First-principles data

According to PBE0-D3(BJ)//ωB97X-D3(BJ), the OH⁺ + Re(OH) + 2e⁻ fragmentation channel of gas-phase Re(OH)2 under electron impact (remark: not checked against measurements; a ground state's spin is unsure) has a thermochemical threshold Eth(0 K) of 17.48 eV. According to PBE0-D3(BJ)//ωB97X-D3(BJ), the gas-phase dissociative electron attachment e⁻ + IrO2I2 → IrOI2 + O⁻ (remark: not checked against measurements) has a thermochemical threshold Eth(0 K) of 2.01 eV. At the ωB97M-V//ωB97X-D3(BJ) level, the gas-phase dissociative ionization e⁻ + OsO → Os + O⁺ + 2 e⁻ (remark: not checked against measurements; a ground state's spin is unsure; spin-contaminated; lacks the spin-orbit correction) shows a thermochemical threshold Eth(0 K) of 18.52 eV. At the B2GP-PLYP-D3(BJ)//ωB97X-D3(BJ) level, Br atom elimination from SiCl3Br upon gas-phase electron capture to leave the SiCl3⁻ anion (remark: not checked against measurements) shows a thermochemical threshold Eth(0 K) of 1.02 eV. At the ωB97M-V//ωB97X-D3(BJ) level, the gas-phase dissociative ionization e⁻ + C2F5CH=CH2 → C2F5⁺ + C2H3 + 2 e⁻ (parent molecule: 3,3,4,4,4-pentafluoro-1-butene) shows a thermochemical threshold Eth(0 K) of 13.71 eV. At the CCSD(T)//ωB97X-D3(BJ) level, the gas-phase dissociative electron attachment e⁻ + Te(OH)(OEt) → Te(OEt) + OH⁻ (remark: not checked against measurements) shows a thermochemical threshold Eth(0 K) of 1.14 eV. At the ωB97M-V//ωB97X-D3(BJ) level, the dissociative attachment process e + TiFCl3 → F⁻ + TiCl3 in the gas phase (remark: not checked against measurements) shows a thermochemical threshold Eth(0 K) of 1.93 eV. At the CCSD(T)//ωB97X-D3(BJ) level, the gas-phase dissociative ionization e⁻ + Mo(O)EtCl → MoOCl⁺ + C2H5 + 2 e⁻ (remark: not checked against measurements; some of this molecule's thresholds have a large triples correction; a ground state's spin is unsure) shows a thermochemical threshold Eth(0 K) of 11.04 eV. At the PBE0-D3(BJ)//ωB97X-D3(BJ) level, the dissociative attachment process e + C2H4 → H⁻ + C2H3 in the gas phase (parent molecule: ethylene) (remark: not checked against measurements) shows a thermochemical threshold Eth(0 K) of 3.97 eV. According to PBE0-D3(BJ)//ωB97X-D3(BJ), H atom elimination from Ru(O)H upon gas-phase electron capture to leave the RuO⁻ anion (remark: not checked against measurements) has a thermochemical threshold Eth(0 K) of 1.50 eV. According to ωB97M-V//ωB97X-D3(BJ), the SH⁺ + SbCl2 + 2e⁻ fragmentation channel of gas-phase SbCl2(SH) under electron impact (remark: not checked against measurements) has a thermochemical threshold Eth(0 K) of 12.94 eV. According to r2SCAN-D4//ωB97X-D3(BJ), the gas-phase dissociative electron attachment e⁻ + HfCp2Cl2 → HfCpCl2 + Cp⁻ (remark: not checked against measurements) has a thermochemical threshold Eth(0 K) of 2.03 eV.